Simulation summary

Hg4ZnSe4Te in Imm2, +2% biaxial strain in the (001) plane, other dimensions held; r2SCAN meta-GGA; mean nearest-neighbor separation: 2.679 Å; shortest center-to-vertex distance in the Hg coordination polyhedron: 2.712 Å; longest center-to-vertex distance in the Hg coordination polyhedron: 2.842 Å
AlAu3O6 in C2/m, No. 12, uniaxial ε_[010] = +1%, ε_⊥ = 0; HSE06 hybrid DFT; mean nearest-neighbor separation: 1.936 Å; shortest center-to-vertex distance in the Al coordination polyhedron: 1.899 Å; longest center-to-vertex distance in the Al coordination polyhedron: 1.964 Å